Simulation summary

We ran WC on a (100)-oriented surface of Ag2 Au1 (space group Immm) (8.5 Å film) (remark: doubtful) and found that its electronic density of states near the Fermi level (within about 0.2 eV) is 0.299 states/eV per atom.
When L10 NbIr is calculated with PBEsol+DMFT, the largest lasting magnetic moment of any d shell in the paramagnetic regime is 0.094 μ_B and the largest equal-time local magnetic moment of any d shell is 1.714 μ_B.
When AuCu2SiS4 (space group I-42m) is calculated with MACE-MPA-0 (machine-learned potential), the stiffness matrix element C44 is 26.92 GPa, the Voigt-Reuss-Hill Poisson ratio ν_VRH is 0.373, the longitudinal sound velocity vl (polycrystalline) is 4.413 km s⁻¹, the transverse sound velocity vt of the polycrystalline aggregate is 1.987 km s⁻¹ and the elastic-constant Debye temperature TD is 250.0 K.
We ran optPBE-vdW on a La_Np center in Al3 Np1 (space group Pm-3m) (1 in 8) (remark: doubtful: the moment doesn't fit the electron count, so bands are partly filled on this k-mesh) and found that its net spin magnetisation per cell is 4.3 μ_B and its largest single-site spin moment (m_max) is 3.828 μ_B.
We ran r2SCAN+SOC on a (110)-oriented surface of Al1 Mo1 Ru2 (space group P4/mmm) (4.2 Å film) and found that its vacuum work function is 4.80 eV.
We ran DFT (r2SCAN) on a (100)-oriented surface of Ba1 Sc1 Si1 (space group P4/nmm) (9.5 Å film) and found that its surface energy is 0.86 J/m^2.
When a Sr_Ba center in Ruddlesden-Popper Ba2ZrO4 (1 in 10) is calculated with GW (G0W0@r2SCAN), the calculated maximum gap around the Fermi energy is 4.744 eV and the calculated HOMO-LUMO gap is 4.744 eV.
We ran DFT (r2SCAN) on a (11-20) film of TiVC2 (about 7 Å thick (on the ordered crystal's own axes)) and found that its net magnetic moment μ is 0.16 μ_B/atom.
When Ag4 Si1 (space group P-42_1c) is calculated with DFT-PBEsol (remark: without LO-TO splitting), the maximum zone-center phonon frequency (no LO-TO splitting) is 343 cm^-1.
We ran rev-vdW-DF2 on a (010)-oriented surface of Hf2 Mo3 Si4 (space group P2_1/c) (10.0 Å film) and found that its vacuum work function is 4.12 eV.
We ran DFT (r2SCAN) on CdHg3SeTe3 (space group Amm2) and found that its calculated HOMO-LUMO gap is 0.000 eV.
When a (100)-oriented surface of Hg1 Na2 Se2 (space group I4/mmm) (10.6 Å film) is calculated with DFT (r2SCAN), the calculated electronic band gap is 0.62 eV.
When an In_Au center (site 4 of 5) in Au5 Ge3 Sr4 (space group Cm) (1 in 15) is calculated with DFT (r2SCAN), the energy of substitution is 0.45 eV.
When a (11-20)-oriented surface of Ba1 Bi2 O6 (space group P-31m) (5.6 Å film) is calculated with DFT (r2SCAN), the E_vac − E_CBM is 5.82 eV.
We ran r2SCAN+SOC on a neutral Au-on-Zr antisite in Zr3Pt2AuAl3 (space group P31m) (54-atom cell) and found that its electronic density of states near the Fermi level (within about 0.4 eV) is 0.487 states/eV per atom.
When an As_Po center in Ba2 Cd1 O6 Po1 (space group Fm-3m) (1 in 4) is calculated with DFT (LDA) (remark: doubtful: it includes the strain energy of another functional's geometry), the energy of substitution is -1.40 eV.